First-principles data

Q: What does PET-OMat-S (machine-learned potential) give for V2GeO4F2 (Pnma, #62) (ε_biax = +1% in the (100) plane)?
A: The energy difference ΔE with respect to the unstrained lattice is 1.117 meV/atom and the half-trace of the in-plane stress tensor (compression negative) is 1.463 GPa.

Task: estimate the PET-OMat-S (machine-learned potential) result for TiSi (Cmmm) (+3% biaxial strain in the (010) plane).
Answer: energy difference ΔE with respect to the unstrained lattice 8.409 meV/atom and half-trace of the in-plane stress tensor (compression negative) 2.554 GPa

Q: What does GGA-PBEsol give for In4PAsSb2 (R3m, #160) (+1.5% [1-100]/[0001] shear strain)?
A: The energy difference ΔE with respect to the unstrained lattice is 0.432 meV/atom and the shear component of the stress tensor is 0.306 GPa.

Q: What does PET-MAD-S 1.6 (machine-learned potential) give for cobalt digermanide (Cmce, #64) (biaxially strained by +1% in the (001) plane, cell otherwise fixed)?
A: The energy difference ΔE with respect to the unstrained lattice is 2.469 meV/atom and the half-trace of the in-plane stress tensor (compression negative) is 2.780 GPa.